DFT results

Task: estimate the MACE-MPA-0 (machine-learned potential) result for Ir5Al4Ge [P4/mmm] (+2% uniaxial strain along [110], other dimensions held) (remark: without LO-TO splitting).
Answer: top zone-centre optical mode 378 cm⁻¹

Task: estimate the PET-OMat-S (machine-learned potential) result for HgSc2SeTe3 [P1] (remark: without LO-TO splitting).
Answer: top zone-centre optical mode 266 cm⁻¹

Q: What does PET-OMat-S (machine-learned potential) give for AlZn3 [R-3m] (remark: without LO-TO splitting)?
A: The top zone-centre optical mode is 261 cm⁻¹.

Q: What does DFT (LDA) give for Ca2LaCu [P4mm]?
A: The heat of formation is 0.00 eV/atom.